PBEsol gives the (110) face of IrTa₄ (space group I4/m, no. 87) (slab thickness = 10.1 Å) a mean density of states in a window of roughly ±0.2 eV centred on E_F of 1.093 states/eV per atom.
MS-B86bl gives a two-dimensional (2D) nanosheet of ordered ZrSe₀.₅Te₁.₅ (space group P3̄m1, no. 164) (3 layers thick) a mean density of states in a window of roughly ±0.2 eV centred on E_F of 0.176 states/eV per atom.
optB88-vdW predicts that the (112̄0) face of AgSe₂Y (space group P3̄m1, no. 164) (slab thickness = 12.1 Å) (remark: doubtful: it includes the strain energy of another functional's geometry) has a surface energy γ of 0.80 J m-2.
r2SCAN gives the (110) face of HfO₃Pb (space group C2/m, no. 12) (slab thickness = 11.2 Å) a surface energy γ of 0.61 J m-2.